First-principles data

Crystal & Symmetry & Case & Theory & Remark & Magnetic moment [μB per atom] \\
\hline
rhombohedral Co3 Nb1 Ru1 Ta1 & R3m, no. 160 & +1.6% biaxial strain parallel to (11-20) & r2SCAN meta-GGA & doubtful & 0.84 \\